Calculated properties

Within LAK on r²SCAN geometries, an O atom (bonded to 3 In; 3.38 Å from the defect) at an O vacancy (charge +2; the missing O was bonded to 3 In; nearest metals In at 2.3 Å, In at 2.6 Å, In at 2.6 Å, Zn at 2.9 Å and In at 2.9 Å) in amorphous mixed oxide of indium, gallium and zinc in the atomic proportions 5:1:3 (remark: such values missed their lab check; a learned potential made the glass) is found to have an oxygen-17 quadrupolar coupling C_Q of 3.45 MHz.
Within HSE06 on r²SCAN geometries, an O atom (bonded to 2 In and 1 Ga; 3.19 Å from the defect) at an O vacancy holding two H (charge 0; as two H on metals; the missing O was bonded to 2 In and 2 Zn; nearest metals Zn at 2.1 Å, In at 2.2 Å, Zn at 2.6 Å, In at 3.2 Å and Ga at 3.4 Å) in amorphous InGaZnO4 of low density (5.24 g/cm³) (remark: such values missed their lab check; a learned potential made the glass; includes a lasting rearrangement of the glass) is found to have an oxygen-17 quadrupolar coupling C_Q of 5.18 MHz.
An O atom (bonded to 2 In and 1 Ga; 3.00 Å from the defect) at an O vacancy holding one H (charge +1; as H on metal; the missing O was bonded to 2 In and 1 Ga; nearest metals In at 2.0 Å, In at 2.2 Å, Ga at 2.9 Å, In at 3.3 Å and In at 3.9 Å) in amorphous mixed oxide of indium, gallium and zinc in the atomic proportions 4:1:1 was studied in r2SCAN (remark: such values missed their lab check; a learned potential made the glass; includes a lasting rearrangement of the glass), where its oxygen-17 quadrupolar coupling C_Q equals 4.84 MHz and its EFG asymmetry parameter η equals 0.53.
An O atom (bonded to 1 In and 2 Zn at 1.87 to 2.10 Å) in amorphous In-Zn mixed oxide with a molar In-to-Zn ratio of 1:1 (melt-quench model no. 4, without defects) was studied in HSE06 on r²SCAN geometries (remark: such values missed their lab check; a learned potential made the glass), where its oxygen-17 quadrupolar coupling C_Q equals 4.40 MHz.
Within r2SCAN, an O atom (bonded to 2 Ga and 1 Zn at 1.82 to 1.99 Å) in amorphous mixed oxide of indium, gallium and zinc in the atomic proportions 2:2:1 (melt-quench model no. 7, without defects) (remark: such values missed their lab check; a learned potential made the glass) is found to have an oxygen-17 quadrupolar coupling C_Q of 5.09 MHz and an EFG asymmetry parameter η of 0.33.
Within r2SCAN, an O atom (bonded to 1 Ga and 2 Zn; 1.92 Å from the defect) at an O vacancy (charge +2; the missing O was bonded to 1 Ga and 3 Zn; nearest metals Zn at 2.1 Å, Zn at 2.4 Å, Ga at 2.5 Å, Ga at 2.9 Å and Zn at 3.2 Å) in amorphous mixed oxide of indium, gallium and zinc in the atomic proportions 1:3:6 (remark: such values missed their lab check; a learned potential made the glass; the structure isn't a minimum in HSE06; includes a lasting rearrangement of the glass) is found to have an oxygen-17 quadrupolar coupling C_Q of 5.08 MHz and an EFG asymmetry parameter η of 0.41.
Within r2SCAN, an O atom (bonded to 1 In and 3 Zn; 3.36 Å from the defect) at an O vacancy holding two H (charge +2; as one H on metal and a hydroxyl; the missing O was bonded to 1 In and 3 Zn; nearest metals Zn at 1.9 Å, Zn at 1.9 Å, In at 2.4 Å, Zn at 2.5 Å and Zn at 3.0 Å) in amorphous In-Zn mixed oxide with a molar In-to-Zn ratio of 1:3 (remark: such values missed their lab check; a learned potential made the glass) is found to have an oxygen-17 quadrupolar coupling C_Q of -1.34 MHz and an EFG asymmetry parameter η of 0.35.
Within LAK on r²SCAN geometries, an O atom (bonded to 3 In and 1 Zn at 2.05 to 2.15 Å) in amorphous mixed oxide of indium, gallium and zinc in the atomic proportions 3:1:1 (melt-quench model no. 1, without defects) (remark: such values missed their lab check; a learned potential made the glass) is found to have an oxygen-17 quadrupolar coupling C_Q of 3.45 MHz.
An O atom (bonded to 2 Ga and 1 Zn; 3.30 Å from the defect) at interstitial H (charge +1; as a hydroxyl; nearest metals In at 2.5 Å, Zn at 2.5 Å, Zn at 2.5 Å, Ga at 2.9 Å and In at 3.2 Å) in amorphous mixed oxide of indium, gallium and zinc in the atomic proportions 1:1:2 was studied in LAK on r²SCAN geometries (remark: such values missed their lab check; a learned potential made the glass), where its oxygen-17 quadrupolar coupling C_Q equals 4.64 MHz.
An O atom (bonded to 4 In; 3.30 Å from the defect) at an O vacancy (charge +2; the missing O was bonded to 4 In; nearest metals In at 2.2 Å, In at 2.5 Å, In at 2.6 Å, In at 2.6 Å and In at 3.7 Å) in amorphous mixed oxide of indium, gallium and zinc in the atomic proportions 10:1:1 was studied in r2SCAN (remark: such values missed their lab check; a learned potential made the glass), where its oxygen-17 quadrupolar coupling C_Q equals -3.06 MHz and its EFG asymmetry parameter η equals 0.10.
An O atom (bonded to 1 In, 1 Ga and 1 Zn at 1.88 to 2.15 Å) in amorphous mixed oxide of indium, gallium and zinc in the atomic proportions 5:1:6 (melt-quench model no. 4, without defects) was studied in r²SCAN with semicore states (remark: such values missed their lab check; a learned potential made the glass; the sign means little, as η is near 1), where its oxygen-17 quadrupolar coupling C_Q equals 4.57 MHz.
An O atom (bonded to 1 In and 2 Ga at 1.86 to 2.12 Å) in amorphous mixed oxide of indium, gallium and zinc in the atomic proportions 2:1:1 (melt-quench model no. 2, without defects) was studied in HSE06 on r²SCAN geometries (remark: such values missed their lab check; a learned potential made the glass), where its oxygen-17 quadrupolar coupling C_Q equals 5.95 MHz.
An O atom (bonded to 1 In and 3 Zn; 3.30 Å from the defect) at an O vacancy holding one H (charge +1; as H on metal; the missing O was bonded to 1 In, 1 Ga and 1 Zn; nearest metals In at 1.8 Å, Zn at 2.5 Å, Ga at 2.6 Å, In at 3.2 Å and Zn at 3.4 Å) in amorphous mixed oxide of indium, gallium and zinc in the atomic proportions 1:1:4 was studied in LAK on r²SCAN geometries (remark: such values missed their lab check; a learned potential made the glass; the sign means little, as η is near 1), where its oxygen-17 quadrupolar coupling C_Q equals 1.27 MHz.
Within HSE06 on r²SCAN geometries, an O atom (bonded to 4 In; 3.13 Å from the defect) at an O vacancy holding two H (charge +2; as one H on metal and a hydroxyl; the missing O was bonded to 4 In; nearest metals In at 1.9 Å, In at 2.2 Å, In at 2.3 Å, In at 2.5 Å and In at 3.7 Å) in a-In2O3 (remark: such values missed their lab check; a learned potential made the glass) is found to have an oxygen-17 quadrupolar coupling C_Q of -2.20 MHz.
Within HSE06 on r²SCAN geometries, an O atom (of a hydroxyl; neighbours Zn at 1.93 Å (which has 4 O), Zn at 2.20 Å (4 O), In at 2.37 Å (3 O); H at 0.994 Å; 0.99 Å from the defect) at interstitial H (charge -1; as a hydroxyl; nearest metals Zn at 2.5 Å, Zn at 2.5 Å, In at 2.6 Å, In at 2.9 Å and In at 3.0 Å) in amorphous mixed oxide of indium, gallium and zinc in the atomic proportions 4:2:3 (remark: such values missed their lab check; a learned potential made the glass; it may ionize in a larger cell; metals trap two of the electrons, and in HSE06 such forms are almost never as stable as charge +1) is found to have an oxygen-17 quadrupolar coupling C_Q of -4.53 MHz and an EFG asymmetry parameter η of 0.30.
Within HSE06 on r²SCAN geometries, an O atom (bonded to 2 In and 2 Zn; 3.15 Å from the defect) at interstitial H (charge +1; as a hydroxyl; nearest metals Zn at 2.4 Å, In at 2.7 Å, In at 2.7 Å, In at 2.7 Å and Ga at 3.4 Å) in amorphous mixed oxide of indium, gallium and zinc in the atomic proportions 3:1:2 (remark: such values missed their lab check; a learned potential made the glass) is found to have an oxygen-17 quadrupolar coupling C_Q of -1.52 MHz.
An O atom (bonded to 2 In and 2 Zn; 3.03 Å from the defect) at an O vacancy (charge 0; the missing O was bonded to 4 In; nearest metals In at 1.8 Å, In at 2.0 Å, In at 2.8 Å, In at 2.8 Å and In at 3.7 Å) in amorphous In-Zn mixed oxide with a molar In-to-Zn ratio of 5:1 was studied in HSE06 on r²SCAN geometries (remark: such values missed their lab check; a learned potential made the glass; the structure isn't a minimum in HSE06; it may ionize in a larger cell; includes a lasting rearrangement of the glass), where its oxygen-17 quadrupolar coupling C_Q equals -1.96 MHz.